| formula | system | functional | remark | (+2/+1) charge transition level above the a-In₂O₃ VBM [eV] | (+1/0) charge transition level above the a-In₂O₃ VBM [eV] |
|---|---|---|---|---|---|
| O vacancy with Mg in place of Hf beside it near the interface of amorphous HfO2 on amorphous In2O3 | 0.0 Å into the amorphous HfO2 from interface 1 | r²SCAN | one site in one model; a metastable level in HSE06; the same calculation in HSE06 missed its lab check | 0.60 | 0.40 |